First-principles data

| formula | symmetry | system | method | remark | result |
|---|---|---|---|---|---|
| zinc-blende BP | - | Al_B defect, neutral, 1e20 defects/cm³ | r²SCAN + T-matrix and Boltzmann transport | this method missed its lab check | ⟨τph-def⁻¹⟩ at 1.5 THz (mass difference only) 0.0096 ns⁻¹; ⟨τph-def⁻¹⟩ at 2 THz (mass difference only) 0.031 ns⁻¹; ⟨τph-def⁻¹⟩ at 3 THz (mass difference only) 0.18 ns⁻¹; ⟨τph-def⁻¹⟩ at 4 THz (mass difference only) 0.68 ns⁻¹; ⟨τph-def⁻¹⟩ at 6 THz (mass difference only) 7.1 ns⁻¹; ⟨τph-def⁻¹⟩ at 8 THz (mass difference only) 24 ns⁻¹ |
| rutile GeO2 | P42/mnm | Ga on Ge's site, charge -1, no free-carrier scattering, 1e20 defects/cm³ | HSE06 (partly with r²SCAN force constants) + T-matrix and Boltzmann transport | the same calculation in r2SCAN missed its lab check on dopants that give free carriers | ⟨τph-def⁻¹⟩ at 1.5 THz (mass difference only) 0.00025 ns⁻¹; ⟨τph-def⁻¹⟩ at 2 THz (mass difference only) 0.00084 ns⁻¹; ⟨τph-def⁻¹⟩ at 3 THz (mass difference only) 0.0052 ns⁻¹; ⟨τph-def⁻¹⟩ at 4 THz (mass difference only) 0.028 ns⁻¹; ⟨τph-def⁻¹⟩ at 6 THz (mass difference only) 0.28 ns⁻¹; ⟨τph-def⁻¹⟩ at 8 THz (mass difference only) 0.22 ns⁻¹ |
| B4 ZnO | - | Nb_Zn defect, charge +3, no free-carrier scattering, 1e20 defects/cm³ | PBEsol (partly with r²SCAN force constants) + T-matrix and Boltzmann transport | the same calculation in r2SCAN missed its lab check on dopants that give free carriers; the change in the bonds probably reaches beyond the atoms calculated; the longest shear waves are probably too slow | ⟨τph-def⁻¹⟩ at 0.5 THz (mass difference only) 0.0023 ns⁻¹; ⟨τph-def⁻¹⟩ at 1 THz (mass difference only) 0.038 ns⁻¹ |
| zinc-blende GaAs | F-43m | W_Ga defect, charge +1, 2 unpaired electrons, no free-carrier scattering, 1e20 defects/cm³ | HSE06 (partly with r²SCAN force constants) + T-matrix and Boltzmann transport | the same calculation in r2SCAN missed its lab check on dopants that give free carriers; leaves out scattering by the defect's spin or reorientation | ⟨τph-def⁻¹⟩ at 0.5 THz (mass difference only) 0.030 ns⁻¹; ⟨τph-def⁻¹⟩ at 1 THz (mass difference only) 0.79 ns⁻¹; ⟨τph-def⁻¹⟩ at 1.5 THz (mass difference only) 14 ns⁻¹; ⟨τph-def⁻¹⟩ at 2 THz (mass difference only) 66 ns⁻¹; ⟨τph-def⁻¹⟩ at 3 THz (mass difference only) 23 ns⁻¹; ⟨τph-def⁻¹⟩ at 4 THz (mass difference only) 6.9 ns⁻¹ |
| wurtzite AlN | P63mc | B on N's site, charge -2, no free-carrier scattering, 1e20 defects/cm³ | HSE06 (partly with r²SCAN force constants) + T-matrix and Boltzmann transport | the same calculation in r2SCAN missed its lab check on dopants that give free carriers; the change in the bonds probably reaches beyond the atoms calculated | ⟨τph-def⁻¹⟩ at 2 THz (mass difference only) 0.0016 ns⁻¹; ⟨τph-def⁻¹⟩ at 3 THz (mass difference only) 0.0077 ns⁻¹; ⟨τph-def⁻¹⟩ at 4 THz (mass difference only) 0.024 ns⁻¹; ⟨τph-def⁻¹⟩ at 6 THz (mass difference only) 0.13 ns⁻¹; ⟨τph-def⁻¹⟩ at 8 THz (mass difference only) 0.62 ns⁻¹; ⟨τph-def⁻¹⟩ at 12 THz (mass difference only) 0.40 ns⁻¹ |
| zinc-blende ZnSe | - | Be_Zn defect, neutral, 1e20 defects/cm³ | r²SCAN + T-matrix and Boltzmann transport | this method missed its lab check; a lower structure may have been missed; this charge state may not be the stable one | ⟨τph-def⁻¹⟩ at 0.5 THz (mass difference only) 0.013 ns⁻¹; ⟨τph-def⁻¹⟩ at 1 THz (mass difference only) 0.24 ns⁻¹; ⟨τph-def⁻¹⟩ at 1.5 THz (mass difference only) 1.7 ns⁻¹; ⟨τph-def⁻¹⟩ at 2 THz (mass difference only) 9.1 ns⁻¹; ⟨τph-def⁻¹⟩ at 3 THz (mass difference only) 48 ns⁻¹ |
| 4H-SiC | - | Rh_C defect, 4H polytype, quasi-cubic (k) C site, charge +1, no free-carrier scattering, 1e20 defects/cm³ | PBEsol (partly with r²SCAN force constants) + T-matrix and Boltzmann transport | the same calculation in r2SCAN missed its lab check on dopants that give free carriers; from a small supercell, whose images affect the defect strongly | ⟨τph-def⁻¹⟩ at 2 THz (mass difference only) 1.1 ns⁻¹; ⟨τph-def⁻¹⟩ at 3 THz (mass difference only) 8.6 ns⁻¹; ⟨τph-def⁻¹⟩ at 4 THz (mass difference only) 59 ns⁻¹; ⟨τph-def⁻¹⟩ at 6 THz (mass difference only) 290 ns⁻¹; ⟨τph-def⁻¹⟩ at 8 THz (mass difference only) 74 ns⁻¹; ⟨τph-def⁻¹⟩ at 12 THz (mass difference only) 76 ns⁻¹ |
| zinc-blende GeSi | F-43m | Cr on Ge's site, ordered model, neutral, 2 unpaired electrons, 1e20 defects/cm³ | HSE06 (partly with r²SCAN force constants) + T-matrix and Boltzmann transport | the same calculation in r2SCAN missed its lab check; leaves out scattering by the defect's spin or reorientation; from a small supercell, whose images affect the defect strongly; the real, disordered material conducts heat much less well | ⟨τph-def⁻¹⟩ at 0.5 THz (mass difference only) 0.00076 ns⁻¹; ⟨τph-def⁻¹⟩ at 1 THz (mass difference only) 0.013 ns⁻¹; ⟨τph-def⁻¹⟩ at 1.5 THz (mass difference only) 0.071 ns⁻¹; ⟨τph-def⁻¹⟩ at 2 THz (mass difference only) 0.28 ns⁻¹; ⟨τph-def⁻¹⟩ at 3 THz (mass difference only) 3.6 ns⁻¹; ⟨τph-def⁻¹⟩ at 4 THz (mass difference only) 10 ns⁻¹ |
| β-Ga2O3 | C2/m | Pt_Ga defect, octahedral Ga site, charge +1, no free-carrier scattering, 1e20 defects/cm³ | r²SCAN + T-matrix and Boltzmann transport | this method missed its lab check on dopants that give free carriers | ⟨τph-def⁻¹⟩ at 1.5 THz (mass difference only) 2.2 ns⁻¹; ⟨τph-def⁻¹⟩ at 2 THz (mass difference only) 13 ns⁻¹; ⟨τph-def⁻¹⟩ at 3 THz (mass difference only) 93 ns⁻¹; ⟨τph-def⁻¹⟩ at 4 THz (mass difference only) 53 ns⁻¹; ⟨τph-def⁻¹⟩ at 6 THz (mass difference only) 27 ns⁻¹ |
| zinc-blende GaP | F-43m | Cu_Ga defect, charge -2, no free-carrier scattering, 1e20 defects/cm³ | PBEsol (partly with r²SCAN force constants) + T-matrix and Boltzmann transport | the same calculation in r2SCAN missed its lab check on dopants that give free carriers; the change in the bonds probably reaches beyond the atoms calculated | ⟨τph-def⁻¹⟩ at 0.5 THz (mass difference only) 8.7e-05 ns⁻¹; ⟨τph-def⁻¹⟩ at 1 THz (mass difference only) 0.0016 ns⁻¹; ⟨τph-def⁻¹⟩ at 1.5 THz (mass difference only) 0.011 ns⁻¹; ⟨τph-def⁻¹⟩ at 2 THz (mass difference only) 0.058 ns⁻¹; ⟨τph-def⁻¹⟩ at 3 THz (mass difference only) 0.93 ns⁻¹ |
| alpha-Al2O3 | R-3c | Ga on Al's site, charge -2, Ga relaxed off the site, no free-carrier scattering, 1e20 defects/cm³ | PBEsol (partly with r²SCAN force constants) + T-matrix and Boltzmann transport | the same calculation in r2SCAN missed its lab check on dopants that give free carriers | ⟨τph-def⁻¹⟩ at 2 THz (mass difference only) 0.24 ns⁻¹; ⟨τph-def⁻¹⟩ at 3 THz (mass difference only) 1.6 ns⁻¹; ⟨τph-def⁻¹⟩ at 4 THz (mass difference only) 8.2 ns⁻¹; ⟨τph-def⁻¹⟩ at 6 THz (mass difference only) 130 ns⁻¹; ⟨τph-def⁻¹⟩ at 8 THz (mass difference only) 77 ns⁻¹; ⟨τph-def⁻¹⟩ at 12 THz (mass difference only) 35 ns⁻¹ |
| GaInZnO4 | R3m | vanadium replacing gallium, ordered model, charge +2, no free-carrier scattering, 1e20 defects/cm³ | PBEsol (partly with r²SCAN force constants) + T-matrix and Boltzmann transport | the same calculation in r2SCAN missed its lab check on dopants that give free carriers; the real, disordered material conducts heat much less well | ⟨τph-def⁻¹⟩ at 0.5 THz (mass difference only) 0.00044 ns⁻¹; ⟨τph-def⁻¹⟩ at 1 THz (mass difference only) 0.0069 ns⁻¹; ⟨τph-def⁻¹⟩ at 1.5 THz (mass difference only) 0.036 ns⁻¹; ⟨τph-def⁻¹⟩ at 2 THz (mass difference only) 0.10 ns⁻¹; ⟨τph-def⁻¹⟩ at 3 THz (mass difference only) 0.25 ns⁻¹; ⟨τph-def⁻¹⟩ at 4 THz (mass difference only) 1.4 ns⁻¹ |
| diamond cubic Si | - | Te_Si defect, charge +2, no free-carrier scattering, 1e20 defects/cm³ | HSE06 (partly with r²SCAN force constants) + T-matrix and Boltzmann transport | the same calculation in r2SCAN missed its lab check on dopants that give free carriers | ⟨τph-def⁻¹⟩ at 1 THz (mass difference only) 0.39 ns⁻¹; ⟨τph-def⁻¹⟩ at 1.5 THz (mass difference only) 2.8 ns⁻¹; ⟨τph-def⁻¹⟩ at 2 THz (mass difference only) 16 ns⁻¹; ⟨τph-def⁻¹⟩ at 3 THz (mass difference only) 330 ns⁻¹; ⟨τph-def⁻¹⟩ at 4 THz (mass difference only) 87 ns⁻¹; ⟨τph-def⁻¹⟩ at 6 THz (mass difference only) 63 ns⁻¹ |
| monoclinic HfO2 | P21/c | Sn on Hf's site, neutral, 1e20 defects/cm³ | r²SCAN + T-matrix and Boltzmann transport | this method missed its lab check; the host's anharmonic force constants fit less well than usual | ⟨τph-def⁻¹⟩ at 1.5 THz (mass difference only) 0.13 ns⁻¹; ⟨τph-def⁻¹⟩ at 2 THz (mass difference only) 0.47 ns⁻¹; ⟨τph-def⁻¹⟩ at 3 THz (mass difference only) 3.5 ns⁻¹; ⟨τph-def⁻¹⟩ at 4 THz (mass difference only) 15 ns⁻¹; ⟨τph-def⁻¹⟩ at 6 THz (mass difference only) 24 ns⁻¹; ⟨τph-def⁻¹⟩ at 8 THz (mass difference only) 31 ns⁻¹ |
| rutile SnO2 | P4_2/mnm | Au_Sn defect, charge +1, no free-carrier scattering, 1e20 defects/cm³ | PBEsol (partly with r²SCAN force constants) + T-matrix and Boltzmann transport | the same calculation in r2SCAN missed its lab check on dopants that give free carriers | ⟨τph-def⁻¹⟩ at 1.5 THz (mass difference only) 0.58 ns⁻¹; ⟨τph-def⁻¹⟩ at 2 THz (mass difference only) 3.1 ns⁻¹; ⟨τph-def⁻¹⟩ at 3 THz (mass difference only) 30 ns⁻¹; ⟨τph-def⁻¹⟩ at 4 THz (mass difference only) 18 ns⁻¹; ⟨τph-def⁻¹⟩ at 6 THz (mass difference only) 11 ns⁻¹; ⟨τph-def⁻¹⟩ at 8 THz (mass difference only) 19 ns⁻¹ |
| cubic GaSb | - | Ge_Sb defect, charge -1, no free-carrier scattering, 1e20 defects/cm³ | PBEsol (partly with r²SCAN force constants) + T-matrix and Boltzmann transport | the same calculation in r2SCAN missed its lab check on dopants that give free carriers; the host's gap nearly or wholly closes in this functional | ⟨τph-def⁻¹⟩ at 0.5 THz (mass difference only) 0.011 ns⁻¹; ⟨τph-def⁻¹⟩ at 1 THz (mass difference only) 0.24 ns⁻¹; ⟨τph-def⁻¹⟩ at 1.5 THz (mass difference only) 3.5 ns⁻¹; ⟨τph-def⁻¹⟩ at 2 THz (mass difference only) 7.8 ns⁻¹; ⟨τph-def⁻¹⟩ at 3 THz (mass difference only) 2.9 ns⁻¹ |
| B3 AlAs | - | W_Al defect, charge +1, 2 unpaired electrons, no free-carrier scattering, 1e20 defects/cm³ | PBEsol (partly with r²SCAN force constants) + T-matrix and Boltzmann transport | the same calculation in r2SCAN missed its lab check on dopants that give free carriers; leaves out scattering by the defect's spin or reorientation | ⟨τph-def⁻¹⟩ at 0.5 THz (mass difference only) 0.098 ns⁻¹; ⟨τph-def⁻¹⟩ at 1 THz (mass difference only) 2.8 ns⁻¹; ⟨τph-def⁻¹⟩ at 1.5 THz (mass difference only) 66 ns⁻¹; ⟨τph-def⁻¹⟩ at 2 THz (mass difference only) 110 ns⁻¹; ⟨τph-def⁻¹⟩ at 3 THz (mass difference only) 34 ns⁻¹; ⟨τph-def⁻¹⟩ at 4 THz (mass difference only) 32 ns⁻¹ |
| cubic diamond (C) | - | La_C defect, charge -1, no free-carrier scattering, 1e20 defects/cm³ | HSE06 (partly with r²SCAN force constants) + T-matrix and Boltzmann transport | the same calculation in r2SCAN missed its lab check on dopants that give free carriers; from a small supercell, whose images affect the defect strongly | ⟨τph-def⁻¹⟩ at 4 THz (mass difference only) 9.3 ns⁻¹; ⟨τph-def⁻¹⟩ at 6 THz (mass difference only) 240 ns⁻¹; ⟨τph-def⁻¹⟩ at 8 THz (mass difference only) 710 ns⁻¹; ⟨τph-def⁻¹⟩ at 12 THz (mass difference only) 96 ns⁻¹; ⟨τph-def⁻¹⟩ at 16 THz (mass difference only) 59 ns⁻¹; ⟨τph-def⁻¹⟩ at 24 THz (mass difference only) 75 ns⁻¹ |
| c-BN | - | Mo_B defect, charge +1, 2 unpaired electrons, no free-carrier scattering, 1e20 defects/cm³ | PBEsol (partly with r²SCAN force constants) + T-matrix and Boltzmann transport | the same calculation in r2SCAN missed its lab check on dopants that give free carriers; leaves out scattering by the defect's spin or reorientation; from a small supercell, whose images affect the defect strongly | ⟨τph-def⁻¹⟩ at 3 THz (mass difference only) 1.5 ns⁻¹; ⟨τph-def⁻¹⟩ at 4 THz (mass difference only) 7.0 ns⁻¹; ⟨τph-def⁻¹⟩ at 6 THz (mass difference only) 170 ns⁻¹; ⟨τph-def⁻¹⟩ at 8 THz (mass difference only) 470 ns⁻¹; ⟨τph-def⁻¹⟩ at 12 THz (mass difference only) 75 ns⁻¹; ⟨τph-def⁻¹⟩ at 16 THz (mass difference only) 63 ns⁻¹ |
| c-In2O3 | - | Pt_In defect, S6-symmetric In site, charge +1, no free-carrier scattering, 1e20 defects/cm³ | HSE06 (partly with r²SCAN force constants) + T-matrix and Boltzmann transport | the same calculation in r2SCAN missed its lab check on dopants that give free carriers | ⟨τph-def⁻¹⟩ at 0.5 THz (mass difference only) 0.0074 ns⁻¹; ⟨τph-def⁻¹⟩ at 1 THz (mass difference only) 0.13 ns⁻¹; ⟨τph-def⁻¹⟩ at 1.5 THz (mass difference only) 0.87 ns⁻¹; ⟨τph-def⁻¹⟩ at 2 THz (mass difference only) 4.8 ns⁻¹; ⟨τph-def⁻¹⟩ at 3 THz (mass difference only) 36 ns⁻¹; ⟨τph-def⁻¹⟩ at 4 THz (mass difference only) 26 ns⁻¹ |
| cubic BAs | - | Y_B defect, neutral, Y relaxed off the site, like an interstitial beside a vacancy, 1e20 defects/cm³ | r²SCAN + T-matrix and Boltzmann transport | this method missed its lab check | ⟨τph-def⁻¹⟩ at 1.5 THz (mass difference only) 0.29 ns⁻¹; ⟨τph-def⁻¹⟩ at 2 THz (mass difference only) 1.1 ns⁻¹; ⟨τph-def⁻¹⟩ at 3 THz (mass difference only) 11 ns⁻¹; ⟨τph-def⁻¹⟩ at 4 THz (mass difference only) 78 ns⁻¹; ⟨τph-def⁻¹⟩ at 6 THz (mass difference only) 30 ns⁻¹; ⟨τph-def⁻¹⟩ at 8 THz (mass difference only) 28 ns⁻¹ |
| zinc-blende InP | F-43m | Na on In's site, charge -2, no free-carrier scattering, 1e20 defects/cm³ | HSE06 (partly with r²SCAN force constants) + T-matrix and Boltzmann transport | the same calculation in r2SCAN missed its lab check on dopants that give free carriers | ⟨τph-def⁻¹⟩ at 0.5 THz (mass difference only) 0.028 ns⁻¹; ⟨τph-def⁻¹⟩ at 1 THz (mass difference only) 0.49 ns⁻¹; ⟨τph-def⁻¹⟩ at 1.5 THz (mass difference only) 3.0 ns⁻¹; ⟨τph-def⁻¹⟩ at 2 THz (mass difference only) 13 ns⁻¹; ⟨τph-def⁻¹⟩ at 3 THz (mass difference only) 73 ns⁻¹ |
| wurtzite GaN | P63mc | Hg on Ga's site, charge -1, no free-carrier scattering, 1e20 defects/cm³ | HSE06 (partly with r²SCAN force constants) + T-matrix and Boltzmann transport | the same calculation in r2SCAN missed its lab check on dopants that give free carriers; from a small supercell, whose images affect the defect strongly | ⟨τph-def⁻¹⟩ at 1 THz (mass difference only) 0.18 ns⁻¹; ⟨τph-def⁻¹⟩ at 1.5 THz (mass difference only) 1.1 ns⁻¹; ⟨τph-def⁻¹⟩ at 2 THz (mass difference only) 5.2 ns⁻¹; ⟨τph-def⁻¹⟩ at 3 THz (mass difference only) 110 ns⁻¹; ⟨τph-def⁻¹⟩ at 4 THz (mass difference only) 81 ns⁻¹; ⟨τph-def⁻¹⟩ at 6 THz (mass difference only) 35 ns⁻¹ |
| MgO | Fm-3m | P on Mg's site, charge +1, no free-carrier scattering, 1e20 defects/cm³ | PBEsol (partly with r²SCAN force constants) + T-matrix and Boltzmann transport | the same calculation in r2SCAN missed its lab check on dopants that give free carriers | ⟨τph-def⁻¹⟩ at 2 THz (mass difference only) 0.0078 ns⁻¹; ⟨τph-def⁻¹⟩ at 3 THz (mass difference only) 0.045 ns⁻¹; ⟨τph-def⁻¹⟩ at 4 THz (mass difference only) 0.17 ns⁻¹; ⟨τph-def⁻¹⟩ at 6 THz (mass difference only) 1.6 ns⁻¹; ⟨τph-def⁻¹⟩ at 8 THz (mass difference only) 15 ns⁻¹; ⟨τph-def⁻¹⟩ at 12 THz (mass difference only) 5.3 ns⁻¹ |
| zinc-blende InAs | F-43m | Cl on As's site, charge +2, no free-carrier scattering, 1e20 defects/cm³ | HSE06 (partly with r²SCAN force constants) + T-matrix and Boltzmann transport | the same calculation in r2SCAN missed its lab check on dopants that give free carriers | ⟨τph-def⁻¹⟩ at 0.5 THz (mass difference only) 0.0064 ns⁻¹; ⟨τph-def⁻¹⟩ at 1 THz (mass difference only) 0.13 ns⁻¹; ⟨τph-def⁻¹⟩ at 1.5 THz (mass difference only) 1.5 ns⁻¹; ⟨τph-def⁻¹⟩ at 2 THz (mass difference only) 3.7 ns⁻¹ |